Computed values

With RPBE//r²SCAN+rVV10, we obtain for the reaction N2H4 → NH2* + NH2* (dissociative adsorption) on uncovered Cu(111) surface (surface cell area 0.88 nm²) (remark: not checked against measurements) a pre-reaction adsorption energy, negative when bound of 0.05 eV and a reaction energy relative to the separated reactants of -0.73 eV.
Calculations on Co diffusing by the vacancy mechanism in cubic ruthenium monosilicide (#221) (occupying the Ru lattice site, associated with a missing Ru atom) with PBEsol on r²SCAN geometries (remark: the same calculation in r2SCAN missed its lab check; an upper bound) yield a Q at fixed vacancy concentration of 3.59 eV.
With ωB97M-V/SMD//B3LYP-D4 with 12 explicit outer waters and a learned potential's vibrations, we obtain for the aqueous conversion of [Cd(C3H2O4)(OH)(H2O)4]⁻ (octahedral, singlet, ligand bound by 1 carboxyl O) to [Cd(C3H2O4)(OH)(H2O)2]⁻ (trigonal bipyramidal, singlet, ligand bound by 2 carboxyl O) (balanced by liquid water; ligand, in any protonation state: malonate) (remark: not checked against measurements; unsure by about 10 kJ/mol) a ΔG° at 25 °C of 19.0 kJ mol⁻¹.
With r²SCAN, we obtain for Gd-doped, O-deficient tetragonal Hf₀.₅Zr₀.₅O₂ (P42/nmc) with Gd on 12.5% of cation sites and compensating vacancies on 3.12% of O sites (on a (111) polar-phase template at -2% epitaxial strain, in its own energetically favored orientation, one Hf₁₄Zr₁₄Gd₄O₆₂ quasirandom configuration) (remark: the same calculation in r2SCAN+rVV10 missed its lab check; the tetragonal cell is distorted, and is tetragonal only on average; nearer to cubic than to tetragonal) a total energy relative to the ferroelectric orthorhombic (Pca2_1) film of -30.9 meV per formula unit.
With binary-encounter-Bethe (BEB) theory on G0W0 levels//ωB97X-D3(BJ), we obtain for gaseous [ZnF2]2 (name: zinc difluoride dimer) (remark: not checked against measurements) a total electron impact ionisation cross-section at 15 eV of 0.164 Å², a total electron impact ionisation cross-section at 20 eV of 1.50 Å², a total electron impact ionisation cross-section at 30 eV of 4.33 Å², a total electron impact ionisation cross-section at 50 eV of 7.57 Å², a total electron impact ionisation cross-section at 70 eV of 9.09 Å² and a total electron impact ionisation cross-section at 100 eV of 10.0 Å².
Calculations on the band of the bend of OH bonded to Hf and Ru (the higher in wavenumber of 2 such; one mode per cell) at the reacting site after the step O-H* + Ru(EtCp)(dmpd) → O-Ru(EtCp)* + Hdmpd (dmpd = 2,4-dimethylpentadienyl) on hydroxylated monoclinic HfO₂(-111) with terminal and bridging OH densities of 2.3 and 2.3 nm⁻² respectively (1.3 nm² supercell) with r²SCAN+rVV10 (remark: not checked against measurements; the product may have lower forms) yield an IR band intensity per simulation cell (electric field along the surface normal) of 25 km/mol.
Calculations on an O atom (bonded to 3 In and 1 Ga; 2.52 Å from the defect) at an O vacancy with one H 2.1 Å away (charge -1; as H on metal; the missing O was bonded to 2 In, 1 Ga and 1 Zn; the metals nearest to the vacant site are In at 1.3 Å, In at 2.1 Å, Ga at 2.3 Å, Zn at 2.7 Å and Ga at 3.4 Å) in amorphous InGaZnO₄ generated with a cooling rate of 3 K/ps with LAK on r²SCAN geometries (remark: such values missed their lab check; a learned potential made the glass; metals trap two of the electrons, and in HSE06 such forms are almost never as stable as charge +1) yield a NQCC C_Q for ¹⁷O of -3.00 MHz.
With HSE, we obtain for Na_Ga in cubic GaAl₃P₄ (#215) (chemically ordered alloy, elemental reservoirs (Δμ_i = 0 for all species)) (remark: not converged with the cell's size; not checked against measurements) a charge-state +1 formation energy (E_F at the VB maximum) of 3.51 eV.
Calculations on the etch step *OH + *OH → *O + H2O(g) (H2O forming from OH and a neighbouring OH; once the site has reacted with 2 HBr) on bare (1-102) surface of α-Al₂O₃ (1.22 nm² supercell) with rev-vdW-DF2//r²SCAN+rVV10 (remark: not checked against measurements; the initial surface may have a lower form) yield a net energy change of the reaction ending in isolated products of 2.78 eV and a ΔE_r with products still adsorbed of 1.33 eV.
With r²SCAN + transition-state theory, we obtain for amorphous gallium zinc oxide (Ga:Zn = 1:1 in atomic ratio) with interstitial hydrogen (sample #2, 162 atoms) (remark: a learned potential made the glass; not checked against measurements) a H/D diffusivity ratio, D_H/D_D, at 100 °C of 2.3.
With ωB97M-V/SMD//B3LYP-D4, we obtain for the third transition state in the aqueous cleavage of the Si-N bond of Si(OH)3-NHSiH3 (a cluster model of silicon nitride) by HF2⁻ (4 further explicit waters, etchant at 1 mol/L, associative path; at this point: Si-N breaks) a WBI of the Si–N bond to the leaving group of 0.21, an intrinsic atomic orbital partial charge on the central silicon atom of 1.93 e and an IAO charge on the leaving N of -0.97 e.
Calculations on Sb_Zr in baddeleyite (zirconia) (overall spin moment 1 μB when the defect charge is 0, 0 μB when it is -1) with DD-r²SCAN + one-dimensional multiphonon theory with HSE06 coupling (remark: one charge is never the lowest (negative U); the host also self-traps holes; other routes probably dominate; such values missed their lab check badly, and real capture can be far faster) yield a hole capture cross section by direct multiphonon emission at 300 K for the defect in charge state -1 of 1e-24 cm².